Calculated properties

Compound & Case & Theory & Remark & Thermochemical threshold energy at 0 K [eV] \\
\hline
the gas-phase dissociative ionization e⁻ + AlCl2(StBu) → AlCl(StBu)⁺ (rearranged) + Cl + 2 e⁻ & - & CCSD(T)//ωB97X-D3(BJ) & not checked against measurements & 11.66 \\
gas-phase dissociative ionization e⁻ + Nb(SiMe3)Cl4 → Nb(SiMe3)Cl3 + Cl⁺ + 2 e⁻ & - & ωB97M-V//ωB97X-D3(BJ) & not checked against measurements & 16.27 \\
gas-phase ion-pair formation e⁻ + Ru(vtms)(CO)3 → Ru(CO)3⁻ + SiMe3(vinyl)⁺ + e⁻ & vtms: vinyltrimethylsilane & r²SCAN-D4//ωB97X-D3(BJ) & not checked against measurements & 8.55 \\
gas-phase dissociative electron attachment e⁻ + PdCpF → PdCp⁻ (rearranged) + F & - & CCSD(T)//ωB97X-D3(BJ) & not checked against measurements; a ground state's spin is unsure & 2.43 \\
the gas-phase dissociative electron attachment e⁻ + SbCl2(OSiMe3) → SbCl(OSiMe3)⁻ + Cl & - & ωB97M-V//ωB97X-D3(BJ) & not checked against measurements & 1.96 \\
C3H5⁺ channel of electron-impact ionization of gaseous Co(allyl)(CO)$_{2}$, e⁻ + Co(allyl)(CO)$_{2}$ → Co(CO)$_{2}$ + C3H5⁺ + 2 e⁻ & - & CCSD(T)//ωB97X-D3(BJ) & not checked against measurements; some of this molecule's thresholds have a large triples correction & 11.18 \\
gas-phase ion-pair formation e⁻ + Sn(allyl)2 → Sn(allyl)⁺ + allyl⁻ + e⁻ & - & CCSD(T)//ωB97X-D3(BJ) & not checked against measurements & 7.81 \\
Cl-atom loss on electron ionization of gaseous LaCl$_{3}$(CO) (products: LaCl$_{2}$(CO)⁺ + Cl + 2 e⁻) & - & B2GP-PLYP-D3(BJ)//ωB97X-D3(BJ) & not checked against measurements & 11.15 \\